Calculated properties

Li2SnF6 (lithium hexafluorostannate) (P42/mnm), temp. 300 K | r²SCAN | force from third-order IFCs as % of that from second-order IFCs at classical thermal displacements: 20 | percent 4-phonon contribution to τ⁻¹ of heat-carrying phonons: 12 | coherences' conductivity κC as a percentage of total lattice thermal conductivity: 17